At the HSE06 ΔSCF on r2SCAN+rVV10 geometries level, a surface Ga atom (bonded to H and 3 As; 0.1 Å below the adsorbate-free surface's top heavy atom) beside the adsorbed product of the step H2 → H* + H* (H2 dissociates at a bond to H) on bare GaAs(110) (coverage 0.74 per nm²) (remark: its lab check passed, but had no case like this; the product may have lower forms) shows a Ga 2p3/2 relative binding energy (substrate line set to zero) of -0.24 eV. According to r2SCAN ΔSCF on r2SCAN+rVV10 geometries, a surface Ga atom (bonded to 4 O, and to O of the adsorbate; 1.1 Å below the adsorbate-free surface's top heavy atom) beside the adsorbed product of the step O-MoF5* + H2O → O-MoF4(OH)* + HF (earlier: MoF6 binds at O-H and loses F as HF) on amorphous InGaZnO$_{4}$ surface at a coverage of 6.9 OH per nm² (adsorbed at an areal density of 0.86/nm²) (remark: its lab check passed, but had no case like this; one small patch, and a learned potential made the glass; the surface is metastable, as it has a lower form; the product may have lower forms) has a Ga 2p3/2 relative binding energy (substrate line set to zero) of 0.52 eV, a Ga 2p3/2 BE shift from the substrate line (initial-state part only) of 0.05 eV and a Ga 2p3/2 final-state shift vs. the substrate line of 0.47 eV. According to HSE06 ΔSCF on r2SCAN+rVV10 geometries, a surface Ga atom (bonded to 3 O, and to As of the adsorbate; level with the adsorbate-free surface's top heavy atom; one of 2 alike) beside reacted AsH3 (split into AsH2 (on Ga) and H (on O)) on bare β-Ga2O3(010) (coverage 0.73 per nm²) (remark: its lab check passed, but had no case like this; the surface is metastable, as it has a lower form; other products may be lower) has a Ga 2p3/2 relative binding energy (substrate line set to zero) of -0.29 eV. According to r2SCAN ΔSCF on r2SCAN+rVV10 geometries, a surface Ga atom (bonded to 3 N, and to C of the adsorbate; 0.1 Å above the adsorbate-free surface's top heavy atom; one of 2 alike) beside reacted GaMe3 (split into CH3Ga (on Ga and N) and 2 × CH3 (on Ga)) on clean GaN(10-10) (adsorbed at an areal density of 1.01/nm²) (remark: its lab check passed, but had no case like this; other products may be lower) has a Ga 2p3/2 relative binding energy (substrate line set to zero) of -0.03 eV, a Ga 2p3/2 BE shift from the substrate line (initial-state part only) of -0.12 eV and a Ga 2p3/2 final-state shift vs. the substrate line of 0.09 eV.